Simulation summary

crystal, system, method, remark, log10 kf(200 °C) in s⁻¹, log10 kf(300 °C) in s⁻¹, log10 kf(400 °C) in s⁻¹, base-10 logarithm of the per-site reverse rate constant in s⁻¹ at 300 °C and unit coverages
reaction Ru(chd)* → Ru* + chd* on Ru(0001) precovered with 1.9 C6H6 per nm², "1.59 nm² cell, chd: 1,3-cyclohexadiene", harmonic transition-state theory on r2SCAN+rVV10//rev-vdW-DF2, the same calculation in rev-vdW-DF2 missed its lab check on clean surfaces' barriers; the saddle is mainly another motion than the bond's breaking, -12.7, -8.4, -5.4, -4.5
*CH3C(CH3)N → *CH3C(CH2)N + *H over Mo(321), -, harmonic transition-state theory on rev-vdW-DF2, this method missed its lab check on barriers, 12.2, 12.2, 12.2, 4.8